Task: estimate the DFT-HSE06 result for calcite-type AlBO3 (space group R-3c).
Answer: magnetic moment per atom 0.0 μ_B/atom

Q: What does DFT-HSE06 give for HfTiO4 (space group I-4m2)?
A: The calculated energy band gap is 3.8 eV.
As measured, HfTiO4 (orthorhombic, Pbcn) has an optical gap of 3.42 eV (film, annealed, indirect allowed transition, XPS Hf:Ti 0.38:0.62, optical absorption).

Task: estimate the DFT-r2SCAN result for CsNa5S3 (space group Amm2).
Answer: magnetic moment per atom 0.0 μ_B/atom

Task: estimate the DFT-r2SCAN result for the (130) surface of β-MoB (space group Cmcm).
Answer: electron work function 4.7 eV

Task: estimate the DFT-r2SCAN result for ZrMn4ZnGa2 (space group I41/amd).
Answer: V/N 15 Å^3/atom

Task: estimate the PBEsol+U+V (U and V by linear response) result for Co1 Fe3 Li4 O8 (space group P1) (element: Fe).
Answer: fundamental gap from Hubbard-corrected PBEsol (PBEsol+U+V) 2.89 eV

Q: What does DFT-HSE06 give for F1 Lu1 Te1 (space group P6_3/mmc)?
A: The calculated direct band gap is 1.69 eV.

Q: What does DFT-HSE06 give for K2 O3 Si1 (space group Cmcm)?
A: The calculated energy band gap is 5.5 eV.